Computed values

| Formula | Symmetry | System | Functional | Remark | Result |
|---|---|---|---|---|---|
| Fe3Pt4Ni5 | Amm2 | (010) plane strained biaxially by +3% | DFT-PBEsol | - | degree of spin polarisation around EF -50.46 %; maximum local spin moment 3.044 μB; energy difference ΔE with respect to the unstrained lattice 25.62 meV atom⁻¹; mean biaxial stress (tension positive) 11.01 GPa |
| MnSe (manganese selenide) | P63/mmc | - | PBE+rVV10L | not the ground state | degree of spin polarisation around EF 8.73 %; maximum local spin moment 3.873 μB |
| Ti2NbMoO8 | Pm | - | DFT-PBE | - | degree of spin polarisation around EF 17.97 % |
| Sn2WCrS8 | - | 2D form, biaxially strained in plane by +4.5% | optB86b-vdW | - | degree of spin polarisation around EF 1.23 %; maximum local spin moment 1.362 μB |
| HfVS4 | P-3m1 | (0001) plane strained biaxially by -3.6% | DFT (LDA) | - | degree of spin polarisation around EF 4.32 % |
| Fe3CoMnNi | P4mm | +3.6% [001]/[110] shear strain | DFT (LDA) | - | degree of spin polarisation around EF 2.83 %; maximum local spin moment 1.513 μB; energy difference ΔE with respect to the unstrained lattice 8.176 meV atom⁻¹; shear stress σs 7.393 GPa |
| ErSi2 (erbium disilicide) | P6/mmm | uniaxially strained by +2% along [0001] | r2SCAN+D4 | - | degree of spin polarisation around EF -61.09 %; maximum local spin moment 2.518 μB |
| TiVO4 | Pc | -3% biaxial strain in the (010) plane | DFT-PBEsol | doubtful: the average over energy may be far from the value at the Fermi level itself, and can even change the other way | degree of spin polarisation around EF 75.52 % |
| PtPdCo4 | R-3m | - | DFT-PBE | doubtful | degree of spin polarisation around EF -69.03 % |
| Ba2TiRuO6 | Fm-3m | relaxed from I4/m | DFT-PBE | doubtful | degree of spin polarisation around EF -99.92 %; maximum local spin moment 1.351 μB |
| MgFeO3 | R-3 | - | DFT-PBEsol | - | degree of spin polarisation around EF -100 %; maximum local spin moment 1.694 μB |
| Mn3Co6Ga2Sn | P-3m1 | - | DFT (LDA) | doubtful: the average over energy may be far from the value at the Fermi level itself, and can even change the other way | degree of spin polarisation around EF 49.20 % |
| SbVSe4 | - | 2D form, uniaxially strained in-plane by +0.8%, normal to a shortest lattice vector | DFT-PBEsol | doubtful | degree of spin polarisation around EF 37.88 % |
| Hf3VN4 | Pm-3m | on the lattice of Hf3TiN4 | DFT-r2SCAN | - | degree of spin polarisation around EF -2.98 % |
| RuZrCrN3 | I4mm | using the HfZrCrN3 cell parameters | DFT-PBE | - | degree of spin polarisation around EF 26.04 % |
| Ba2RuNbO6 | P4/mmm | - | DFT (LDA) | doubtful | degree of spin polarisation around EF -16.40 % |